{"formula": "H2S adsorbed on bare Cu(110)", "case": "coverage 0.93 per nm², intact", "xc": "rev-vdW-DF2", "shortest bond from adsorbate S to surface Cu [Å]": 2.32}